Calculated properties

Sc2Hf2ZrSi3 (scandium hafnium zirconium silicide) [Cmcm], (011) facet by DFT-r2SCAN -> work function 3.62 eV